Simulation summary

Crystal	Space group	System	Functional	Remark	Surface energy [J/m2]
Sn2Zn2AsP3	C2, no. 5	(100) facet	r²SCAN	-	0.81
B11 CuTi	-	(102) facet	r²SCAN	-	2.15
Dy2O3	R-3c, no. 167	(01-12) facet	r²SCAN	-	1.23
Pt9As6Te2	Fm-3m, no. 225	(331) facet	r2SCAN+rVV10	-	0.96
ZrCuRbS3	Cmcm, no. 63	(110) facet	r²SCAN	-	0.52
Ta16Zn7AgO48	C2/m, no. 12	(110) facet	r²SCAN	-	1.05
Sn2Ru8Fe2Ti5Si3	C2/m, no. 12	(101) facet, ISPIN = 1	r2SCAN+rVV10	-	2.78
Zn2Ga2S5	P1	(11-1) surface	r²SCAN	-	0.56
tetragonal spinel Cr2CuO4	-	(001) facet	r2SCAN+U	may be polar	1.34
PbSi9O20	I-4, no. 82	(121) facet	r²SCAN	perhaps lowered by a distortion	1.36
FeTbB4	Pbam, no. 55	(111) facet	r²SCAN	-	2.48
α-Zn3P2	P42/nmc	(101) surface	r²SCAN	-	0.43